Calculated properties

compound & symmetry & system & functional & remark & result \\
\hline
underdense amorphous InGaZnO$_{4}$ of density 5.24 g/cm³ & - & Ga atom (bonded to 4 O; 3.91 Å from the defect) at an O vacancy (charge +2; the missing O was bonded to 1 Ga and 2 Zn; nearest metals Zn at 2.1 Å, Zn at 3.1 Å, Zn at 3.3 Å, Zn at 3.4 Å and In at 3.4 Å) & LAK on r2SCAN geometries & such values missed their lab check; a learned potential made the glass; includes a lasting rearrangement of the glass & ⁷¹Ga NMR quadrupolar coupling parameter C_Q 24.1 MHz \\
α-quartz SiO2 & P3221 & F on O's site next to Ge on Si's site, charge 0, spin 1/2, about C1 symmetry, nucleus: O with 1 Si at 1.62 Å and 1 Ge at 1.76 Å, 1.76 Å from the atom with the most spin, mean of 2 alike & PBEsol on HSE06 geometries & - & Fermi contact hyperfine coupling a$_{iso}$ of ¹⁷O -48.8 MHz; ¹⁷O anisotropic HFCC A$_{aniso}$ (A∥ = A$_{iso}$ + 2A_aniso) -19.1 MHz; electric quadrupole interaction constant eQV_zz/h of O-17 -5.33 MHz; Voronoi spin population of the atom 0.114 electrons \\
RuCp2 adsorbed on Ru(0001) & - & - & r2SCAN+rVV10//rev-vdW-DF2 & the same calculation in rev-vdW-DF2 missed its lab check & adsorption energy, with more negative values meaning stronger binding -1.46 eV; E$_{f}$ [reference phases: Ru(s), CH$_{4}$(g), H$_{2}$(g)] 11.90 eV \\
Si(110) surface with all other sites capped by H & - & band of the bend of SiH bonded to three Si (mixed with the rock of BH2 bonded to Si; 7 modes per cell) at the reacting site after the step BH3(g) → BH2* + H* (at two bonded surface atoms (bare Si and bare Si)), in-plane cell area of 1.3 nm² & r2SCAN+rVV10 & the product may have lower forms & lowest harmonic frequency in the band 605 cm⁻¹; harmonic wave number of the uppermost mode in the band 648 cm⁻¹ \\